[PBEsol] hexagonal CaCu₂Al (P6₃/mmc), in the unit cell of BaCu₂Al: intrinsic resistivity at 300 K = 13.9 μΩ-cm
[r2SCAN] Ni3Ga2Al (P-3m1): ρ_0 × λ (∥ c) = 7.520 10⁻¹⁶ Ω m²
[MACE-MPA-0 (machine-learned potential)] tetragonal SrPb₂SnO (P4/mmm): isotropic shear modulus μ (Hill approximation) = 22.03 GPa, polycrystalline Young's modulus (Hill) = 58.12 GPa, elastic tensor component C11 = 80.10 GPa, elastic tensor component C12 = 42.92 GPa, elastic tensor component C13 = 33.21 GPa, elastic tensor component C33 = 103.8 GPa
[r2SCAN] Sr2SSe (R3m): a-axis length = 4.274 Å, lattice constant c = 22.35 Å, mass density = 4.033 g/cc, ⟨d_NN⟩ = 3.058 Å
[MS0] tetragonal KCd₂InSe₄ (I4̄2m), +3% equibiaxial strain in (001), other strain components zero (remark: doubtful: it relaxed to a cell whose proportions differ from the given one's by over 8%): calculated E_gap = 0.94 eV
[PBEsol+SOC] MgZrAuAg (F-43m): N(E) within ~0.2 eV of E_F = 0.469 states/eV per atom, Fermi velocity averaged over the Fermi surface = 4.578 10⁵ m/s, isotropic shear modulus μ (Hill approximation) = 38.95 GPa, polycrystalline Young's modulus (Hill) = 105.3 GPa, elastic tensor component C11 = 145.8 GPa, elastic tensor component C12 = 105.6 GPa
[MACE-MPA-0 (machine-learned potential)] trigonal CaIr₂O₆ (P3̄1m): isotropic shear modulus μ (Hill approximation) = 31.22 GPa, polycrystalline Young's modulus (Hill) = 83.91 GPa, elastic tensor component C11 = 167.1 GPa, elastic tensor component C12 = 97.86 GPa, elastic tensor component C13 = 59.96 GPa, elastic tensor component C33 = 94.39 GPa
[PBEsol] monoclinic Sr₂HfZrO₆ (Pm): K_0 = 73 GPa
[r2SCAN] orthorhombic CdHg₃STe₃ (Amm2), (001)-plane biaxial strain: -0.8%: wavenumber of the lowest-lying optical phonon at the Brillouin zone centre (negative if imaginary) = 10.87 1/cm
[PBEsol] tetragonal LiIn₂PS₂ (I4̄m2): m_h* (harmonic average over directions) = 0.360 m_e, isotropic shear modulus μ (Hill approximation) = 21.01 GPa, polycrystalline Young's modulus (Hill) = 54.77 GPa, elastic tensor component C11 = 93.89 GPa, elastic tensor component C12 = 22.56 GPa
[LDA] HfGe3S2Se6 (Pm): ΔH_f = -0.45 eV/atom
[PBEsol] tetragonal CaMg₆In₂ (P4/mmm): wavenumber of the lowest-lying optical phonon at the Brillouin zone centre (negative if imaginary) = 55.43 1/cm
[LDA] orthorhombic TaHfMo₂P₄ (Pmm2): N(E) within ~0.2 eV of E_F = 0.347 states/eV per atom
[EAM (force field)] Zr3TiPd2 (Amm2) (remark: doubtful: it relaxed to a cell whose proportions differ from the given one's by over 8%): K_0 = 129 GPa
[PET-OMAD-S (machine-learned potential)] tetragonal BeLi₂Br₄ (I4̄2m): isotropic shear modulus μ (Hill approximation) = 4.72 GPa, polycrystalline Young's modulus (Hill) = 12.65 GPa, elastic tensor component C11 = 16.15 GPa, elastic tensor component C12 = 9.10 GPa, elastic tensor component C13 = 14.08 GPa, elastic tensor component C33 = 21.69 GPa
[HSE06] tetragonal Li₂TlSbO₄ (I4̄2m): K_0 = 52 GPa
[r2SCAN] ScNbO4 (Pnc2): atomic volume = 11.7 Å³/atom
[PET-OMat-S (machine-learned potential)] rhombohedral CaIn₂SnO₆ (R3), at 3 gigapascals: atomic volume = 13.3 Å³/atom
[r2SCAN+D4] Al2In2N2PAs (Pmm2), +2% biaxial strain in the (100) plane, other dimensions held: N(E) within ~0.2 eV of E_F = 0.129 states/eV per atom
[WC] tetragonal Co₄Rh (I4/m): N(E) within ~0.2 eV of E_F = 1.257 states/eV per atom, DOS spin polarization near E_F = -62.47 %, largest atomic spin magnetic moment = 1.791 μB
[r2SCAN] trigonal Hg₂PtCu₃ (P3̄m1): ΔH_f = 0.05 eV/atom
[r2SCAN+rVV10] CaNiSi2 (P63/mmc): N(E) within ~0.2 eV of E_F = 0.295 states/eV per atom
[LAK] PtCoO₂ delafossite, at 5 gigapascals: N(E) within ~0.2 eV of E_F = 0.112 states/eV per atom
[PBEsol+DMFT] cubic WNb (Fd3̄m): largest lasting magnetic moment of any d shell in the paramagnetic regime = 0.080 μB, max. d-shell μ_inst = 1.711 μB, m*/m_band = 1.051